With rev-vdW-DF2, we obtain for CH₃CH₂I* → C₂H₅* + I* on ethylbenzene-precovered Mo(110) (1.7 molecules/nm²) (1.75 nm² cell, PhEt: ethylbenzene) (remark: a structure isn't fully relaxed; the search may have missed a lower arrangement of the layer) a d(C–I) at the transition state for the bond being cleaved of 3.00 Å, a TS imaginary mode frequency with a frozen slab (absolute value) of 237 cm⁻¹, a net charge on the adsorbate at the saddle point (Bader partitioning) of -0.50 e and a ZPE difference between transition state and initial state of -0.09 eV.